compound  symmetry  system  theory  calculated band gap [eV]
rhombohedral In3Al4P4As3  R3m  under 4 GPa pressure  DD-r2SCANH  1.65